Simulation summary

## AlN/Al0.125Ga0.875N on GaN(0001)
HSE06 with spin–orbit coupling results
remark: this method failed a lab check: barrier for holes
valence-band edge of AlN above that of Al0.125Ga0.875N: -0.398 eV

## film of hafnium oxide (100) [Pca2_1] on potassium tetrafluoroaluminate (001) [P4/mbm]
r2SCAN+rVV10 with HSE06 band edges results
valence-band edge of HfO2 above that of KAlF4: -0.10 eV
conduction-band edge of HfO2 above that of KAlF4: -3.76 eV

## Nb5Te4(110) [I4/m] deposited on gallium oxide (01-12) [R-3c]
r2SCAN+rVV10 results
shortest nearest-neighbour distance across the interface: 2.21 Å
interface dipole barrier: -0.05 eV

## HoTl(110) [Pm-3m] on top of Ba2OTe(001) [P4/nmm]
r2SCAN+rVV10 with HSE06 band edges results
remark: this method failed a lab check: a barrier's change between two metals on one substrate; 4f levels left out
Schottky barrier Φ_n: 0.56 eV
Schottky barrier Φ_p: 1.86 eV

## ZnTe/Zn0.0625Cd0.9375Se on ZnTe(001)
HSE06 with spin–orbit coupling results
conduction-band edge of Zn0.0625Cd0.9375Se above that of ZnTe: -1.348 eV
valence-band edge of ZnTe above that of Zn0.0625Cd0.9375Se: 0.776 eV
calculated bandgap of ZnTe: 1.989 eV
calculated bandgap of Zn0.0625Cd0.9375Se: 1.418 eV

## Pnma LaYO3(100) on Pnma PbBi2S4(001)
r2SCAN+rVV10 with HSE06 band edges results
valence-band edge of LaYO3 above that of PbBi2S4: -1.68 eV

## trimolybdenum silicide/silicon(100), with As segregated at the interface
r2SCAN with HSE06 band edges results
remark: this method failed its lab check
Schottky barrier Φ_n: 0.51 eV
Schottky barrier Φ_p: 0.61 eV

## palladium/InGaAs2(001)
r2SCAN with HSE06 band edges results
remark: this method failed a lab check: a barrier's change between two contacts on one III–V crystal; this method failed a lab check: a barrier's change between two nitrides or other such compounds on Si or Ge
Schottky barrier Φ_n: -0.03 eV
Schottky barrier Φ_p: 0.55 eV

## Fd-3m Bi2Ir2O7(110) on Pm-3m RbAu(110)
r2SCAN+rVV10 results
shortest nearest-neighbour distance across the interface: 2.64 Å
interface dipole barrier: 2.10 eV

## PZT 50/50 (110) [I4mm] [perovskite (100)] deposited on zinc gallium telluride (100) [I-4]
r2SCAN+rVV10 results
work of separation: 0.29 J/m2
shortest nearest-neighbour distance across the interface: 2.99 Å
interface dipole barrier: 0.22 eV

## titanium diboride (10-11) [P6/mmm] on top of cadmium cyanamide (01-12) [R-3m]
r2SCAN+rVV10 with HSE06 band edges results
remark: this method failed a lab check: a barrier's change between two metals on one substrate
Schottky barrier Φ_n: 1.72 eV
Schottky barrier Φ_p: 1.88 eV

## CaAl2/Ga2AsSb(001)
DFT (r2SCAN) results
γ_int: -0.18 J/m2

## Pm-3m SmRh(110) on Ama2 Sr2SnS4(010)
r2SCAN+rVV10 results
remark: this method failed a lab check: work of separation
work of separation: 2.15 J/m2

## I4/mmm Sr3Ti2O7(001) on I-42d CuAlTe2(001)
r2SCAN+rVV10 with HSE06 band edges results
valence-band edge of Sr3Ti2O7 above that of CuAlTe2: -0.06 eV
conduction-band edge of Sr3Ti2O7 above that of CuAlTe2: 1.28 eV

## film of 6H silicon carbide (0001)B on ruthenium diarsenide (010) [Pnnm]
r2SCAN+rVV10 with HSE06 band edges results
valence-band edge of SiC above that of RuAs2: -0.66 eV
conduction-band edge of SiC above that of RuAs2: 1.25 eV

## Er3Si5(11-21)/Si(001) contact with Al dopant atoms on interfacial Si sites, 1.69×10¹⁴ per cm²
DFT (r2SCAN) results
remark: another sort of site lies lower; an idealized interface; this method failed its lab check
total energy with the impurity replacing Si in the interior of Si minus that with it at the main interface site: 1.03 eV
energy change on moving the dopant from the main interface site to the Si lattice site in the seventh atomic layer on the Si side: 0.99 eV
substitutional impurity energy in the third atomic plane of silicon, referenced to the principal interface site: 0.74 eV
site energy w.r.t. the main interface site (substitutional, 1st Si atomic layer): 0.16 eV
substitutional impurity energy on the silicon site in the second atomic plane of Er3Si5, referenced to the principal interface site: 0.27 eV
relative energy (substituting for Si in atomic layer 3 of Er3Si5, vs. main interface site): 0.00 eV

## amorphous Sc0.7La0.3O1.5 deposited on ML tungsten disulfide
dielectric-dependent PBE0 results
remark: a learned potential made the glass; this method failed its lab check
calculated band-gap energy of the gate insulator: 5.739 eV

## NiB on AlGaN2(0001)
DFT (r2SCAN) results
γ_int: 1.27 J/m2

## strontium(10-10) [P6_3/mmc] deposited on Mo3Te4(10-11) [R-3]
r2SCAN+rVV10 results
work of separation: 1.81 J/m2
shortest nearest-neighbour distance across the interface: 3.03 Å
contact potential difference: -2.42 eV

## magnesium oxide (100) [Fm-3m] deposited on ruthenium dioxide (100) [P4_2/mnm]
r2SCAN+rVV10 results
remark: this method missed its lab check
normal component of the film's electronic dielectric tensor: 3.02

## aluminum/SiGe(110)
DFT (r2SCAN) results
γ_int: 0.97 J/m2

## film of gallium oxide (01-12) [R-3c] on zinc oxide (10-10) [P6_3mc]
r2SCAN+rVV10 with HSE06 band edges results
valence-band edge of Ga2O3 above that of ZnO: -1.13 eV
conduction-band edge of Ga2O3 above that of ZnO: 0.98 eV

## RhSb/silicon(100)
r2SCAN with HSE06 band edges results
remark: this method failed its lab check
Schottky barrier Φ_n: 0.59 eV
Schottky barrier Φ_p: 0.53 eV

## amorphous Ba0.7Sc0.3O1.15 deposited on 4H-SiC
dielectric-dependent PBE0 results
remark: a learned potential made the glass
calculated band-gap energy of the gate insulator: 4.459 eV

## SrSn2As2(0001) [R-3m] deposited on Sr2ZnN2(001) [I4/mmm]
r2SCAN+rVV10 results
shortest nearest-neighbour distance across the interface: 2.07 Å
interface dipole barrier: 2.15 eV

## nickel monoaluminide (110) [Pm-3m] on top of gallium antimonide (110) [F-43m]
r2SCAN+rVV10 with HSE06 band edges results
remark: this method failed a lab check: a barrier's change between two metals on one substrate
Schottky barrier Φ_n: 0.36 eV
Schottky barrier Φ_p: 0.26 eV

## I-42d AgGaTe2(110) on F-43m GaSb(110)
r2SCAN+rVV10 with dielectric-dependent hybrid r2SCAN band edges results
remark: not checked against measurements
valence-band edge of AgGaTe2 above that of GaSb: -0.55 eV
conduction-band edge of AgGaTe2 above that of GaSb: 0.03 eV

## interface of In0.25Ga0.75As0.625P0.375 with gallium arsenide, pseudomorphic on GaAs(001)
HSE06 with spin–orbit coupling results
conduction-band edge of GaAs above that of In0.25Ga0.75As0.625P0.375: 0.028 eV
valence-band edge of In0.25Ga0.75As0.625P0.375 above that of GaAs: -0.104 eV
calculated bandgap of In0.25Ga0.75As0.625P0.375: 1.380 eV
calculated bandgap of GaAs: 1.304 eV

## monolayer WSSe (Se side down) on Zn(0001)
r2SCAN+rVV10 results
unrelaxed work of separation W_sep: 0.438 J/m2
vertical distance between the monolayer and the surface: 3.304 Å
WF of the contact: 4.172 eV
vacuum level (VL) shift due to the added sheet: 0.655 eV

## NbNi3/6H-SiC(0001)
r2SCAN with HSE06 band edges results
remark: this method failed its lab check
Schottky barrier Φ_n: 1.28 eV
Schottky barrier Φ_p: 1.63 eV

## interface of AlAs0.1875Sb0.8125 with In0.625Ga0.375Sb, pseudomorphic on AlSb(001)
HSE06 with spin–orbit coupling results
conduction-band edge of In0.625Ga0.375Sb above that of AlAs0.1875Sb0.8125: -0.529 eV
valence-band edge of AlAs0.1875Sb0.8125 above that of In0.625Ga0.375Sb: -0.624 eV
calculated bandgap of AlAs0.1875Sb0.8125: 1.362 eV
calculated bandgap of In0.625Ga0.375Sb: 0.210 eV

## SiO2(amorphous)/HfO2(largely crystalline) with a layer of 75% Ga–25% Nd mixed oxide
DFT (r2SCAN) results
remark: a learned potential made the glass
ΔV_th: -0.177 V
extra thickness: 2.215 Å
(E − E_crystalline oxide) per cation: 0.071 eV